Relaxed structures from a DFT study of an ordered monolayer of the carboxylic acid C11H5F17O2 (R-COOH → RCOO* + H*, R = 1H,1H,2H,2H-perfluorodecyl, H* on a surface anion) on bare Cu2O(111)

They can include metastable forms, forms that only their symmetry keeps from distorting, and reference structures, such as a clean host or a free molecule. Many lattices were held, and may come from another functional. Learned potentials proposed many of the starting structures, and made any amorphous part.

A slab (11 C, 32 Cu, 17 F, 5 H and 18 O atoms), relaxed in rev-vdW-DF2 with the first 24 atoms held:
83
Lattice="0 10.3618 0 -5.9824 0 0 0 0 42" pbc="T T F"
O -2.482 1.739 1
O -5.474 6.92 1
Cu -1.04 2.603 1.627
Cu -4.031 7.784 1.627
Cu -2.604 0.077 1.687
Cu -3.858 2.662 1.716
Cu -5.595 5.258 1.687
Cu -0.867 7.843 1.716
O -5.477 3.472 2.111
O -2.486 8.653 2.111
Cu -2.011 4.684 2.224
Cu -5.002 9.865 2.224
O -0.15 0.395 3.472
O -3.141 5.576 3.472
Cu -5.933 3.676 3.914
Cu -2.941 8.857 3.914
Cu -4.649 1.229 4.211
Cu -1.657 1.218 4.158
Cu -4.649 6.399 4.158
Cu -1.658 6.41 4.211
Cu -3.211 3.872 4.253
Cu -0.219 9.053 4.253
O -3.14 2.11 4.836
O -0.149 7.291 4.836
O -0.291 3.825 5.756
O -3.247 9.068 5.762
Cu -0.201 2.047 6.347
Cu -4.795 4.721 6.467
Cu -1.763 4.71 6.493
Cu -3.268 7.355 6.52
Cu -4.725 9.898 6.542
Cu -1.744 9.884 6.505
Cu -3.404 2.218 6.701
Cu -0.273 7.265 6.676
O -3.283 5.589 7.138
O -0.254 0.36 7.232
Cu -1.165 1.408 8.546
O -3.863 2.421 8.521
O -0.378 7.33 8.519
Cu -4.725 8.225 8.727
Cu -1.936 8.276 8.857
Cu -3.548 0.684 9.036
Cu -3.36 5.908 8.967
Cu -0.635 5.566 9.069
Cu -5.456 3.14 9.202
Cu -2.391 3.236 9.397
O -3.369 9.27 9.645
O -0.854 4.018 10.016
H -3.437 9.124 10.612
O -3.766 6.177 10.775
O -3.841 3.928 11.047
C -4.127 5.099 11.401
F -5.545 8.3 11.562
H -0.076 5.066 12.211
F -0.155 0.502 12.463
F -1.222 7.184 12.523
C -5.044 5.293 12.59
F -2.063 9.749 12.666
C -5.95 7.714 12.756
F -2.484 2.177 13.08
H -3.971 7.091 13.216
H -4.819 4.508 13.322
C -4.984 6.664 13.27
C -0.924 10.137 13.324
F -0.492 2.78 13.847
C -0.122 8.874 13.781
F -2.361 4.965 14.077
F -4.843 9.29 14.125
C -1.665 2.158 14.166
H -5.228 6.538 14.336
C -1.343 0.679 14.543
F -0.735 8.368 14.902
F -2.452 0.136 15.127
F -3.713 2.741 15.25
C -2.367 2.946 15.343
C -2.086 4.482 15.325
F -0.319 0.69 15.448
F -0.769 4.702 15.607
F -4.23 5.217 16.146
F -2.549 6.624 16.222
C -2.9 5.325 16.36
F -1.936 2.467 16.548
F -2.626 4.928 17.619

A slab (11 C, 32 Cu, 17 F, 5 H and 18 O atoms), relaxed in rev-vdW-DF2 with the first 24 atoms held:
83
Lattice="0 10.3618 0 -5.9824 0 0 0 0 42" pbc="T T F"
O -2.482 1.739 1
O -5.474 6.92 1
Cu -1.04 2.603 1.627
Cu -4.031 7.784 1.627
Cu -2.604 0.077 1.687
Cu -3.858 2.662 1.716
Cu -5.595 5.258 1.687
Cu -0.867 7.843 1.716
O -5.477 3.472 2.111
O -2.486 8.653 2.111
Cu -2.011 4.684 2.224
Cu -5.002 9.865 2.224
O -0.15 0.395 3.472
O -3.141 5.576 3.472
Cu -5.933 3.676 3.914
Cu -2.941 8.857 3.914
Cu -4.649 1.229 4.211
Cu -1.657 1.218 4.158
Cu -4.649 6.399 4.158
Cu -1.658 6.41 4.211
Cu -3.211 3.872 4.253
Cu -0.219 9.053 4.253
O -3.14 2.11 4.836
O -0.149 7.291 4.836
O -0.291 3.808 5.756
O -3.25 9.077 5.76
Cu -0.202 2.035 6.36
Cu -4.802 4.715 6.466
Cu -1.759 4.706 6.477
Cu -3.27 7.363 6.506
Cu -1.748 9.884 6.512
Cu -4.725 9.896 6.552
Cu -3.402 2.201 6.699
Cu -0.258 7.286 6.677
O -3.281 5.593 7.101
O -0.255 0.348 7.246
O -3.849 2.383 8.52
O -0.381 7.351 8.52
Cu -1.173 1.382 8.56
Cu -4.744 8.235 8.805
Cu -3.341 5.911 8.926
Cu -1.953 8.285 8.85
Cu -0.628 5.548 8.965
Cu -3.549 0.654 9.069
Cu -5.447 3.116 9.15
Cu -2.386 3.227 9.389
O -3.374 9.249 9.706
O -0.83 4.019 9.949
O -3.796 6.182 10.716
H -3.392 9.105 10.676
O -3.768 3.94 11.049
H -0.16 6.801 11.188
C -4.165 5.097 11.335
F -0.065 9.605 11.726
C -0.147 6.48 12.243
H -5.801 4.345 12.418
C -5.204 5.266 12.428
H -1.182 6.217 12.509
F -1.879 8.582 12.484
F -2.258 0.902 12.778
C -0.6 8.953 12.817
F -4.411 8.017 12.911
F -0.228 1.746 13.096
C -5.735 7.661 13.094
H -4.69 5.301 13.402
F -2.409 3.595 13.554
C -1.229 1.017 13.671
C -0.678 9.947 14.018
F -5.863 7.34 14.436
F -5.407 10.091 14.537
C -1.875 3.324 14.78
F -0.627 3.875 14.847
F -2.653 6.127 14.764
C -1.751 1.773 14.95
F -1.502 9.396 14.96
F -2.983 1.279 15.27
F -4.075 3.773 15.576
C -2.766 4.003 15.875
F -0.888 1.53 15.98
C -2.574 5.552 15.992
F -1.387 5.858 16.547
F -3.559 6.056 16.765
F -2.486 3.46 17.095
